## Mg2H2O3 in No. 164, [11-20] axis strained uniaxially by -2%
PET-OMAD-S+D3(BJ) (machine-learned potential) results
strain energy: 2.110 meV per atom
uniaxial stress σ (positive in tension): -4.172 GPa

## Ba2ScBiO6 in R-3, -2% biaxial strain in the (0001) plane
r2SCAN results
remark: doubtful
strain energy: 11.20 meV per atom
average of the two in-plane principal stresses (tension taken as positive): -5.931 GPa